tetragonal HgLi6O4 [P4_2/nmc] by HSE06 => theoretical band gap 3.29 eV